Calculations on cubic cadmium(II) fluoride with PET-MAD-S 1.6 (machine-learned potential) yield a relative energy vs. the P6222 polymorph of -356.8 meV per atom.

Calculations on FePtPdNi (No. 47) (at p = 16 GPa) with PBE yield a net spin moment of 1.1 μB/atom.

With SevenNet-0 (machine-learned potential), we obtain for LaNi3B4O12 (No. 155) a C44 of 25.15 GPa, a Hill-averaged Poisson ratio of 0.413, a longitudinal acoustic velocity (polycrystalline average) of 5.212 km/s, a polycrystalline transverse sound velocity of 2.005 km/s and a θD^el of 308.7 K.

With CHGNet 0.3.0 (machine-learned potential), we obtain for GeSi7 (R3m) (+2% biaxial strain in the (0001) plane) an average volume per atom of 21 A^3/atom.